DFT results

At the r2SCAN+rVV10 level, the short-circuited CoSi2/o-Hf0.5Zr0.5O2/CoSi2 heterostructure (polar Pca2_1 phase, Si-terminated electrodes, all layers (111)-oriented) (6 cation planes thick, ordered alloy, fluorite-type CoSi2 strained to fit the film, abrupt single-domain model, polarization counted from cubic fluorite, at the interface that the polarization points toward) (remark: not checked against measurements) shows a Hf(film)–Si(electrode) contacts per unit interface area of 8.8 per nm², a minimum Hf(film)–Si(electrode) interatomic distance d_min of 3.06 Å, a mean interfacial bond length between film Hf and electrode Si of 3.15 Å, a Hf(film)–Co(electrode) contacts per unit interface area of 4.4 per nm², a minimum Hf(film)–Co(electrode) interatomic distance d_min of 3.13 Å and a mean interfacial bond length between film Hf and electrode Co of 3.32 Å.